First-principles data

PBEsol run on IrCoNiAl3 intermetallic in Amm2, No. 38 finished: lowest optical phonon at the zone centre (negative if imaginary) = 110.7 cm⁻¹
PBEsol run on Cs2SnCl3Br in I4mm, No. 107 finished: lowest optical phonon at the zone centre (negative if imaginary) = 17.91 cm⁻¹
MACE-MPA-0 (machine-learned potential) run on SrMgZn intermetallic in P-6m2, No. 187 finished: lowest optical phonon at the zone centre (negative if imaginary) = 83.45 cm⁻¹
PBEsol run on ZrAg5 intermetallic in C2/m, No. 12 finished: lowest optical phonon at the zone centre (negative if imaginary) = 74.32 cm⁻¹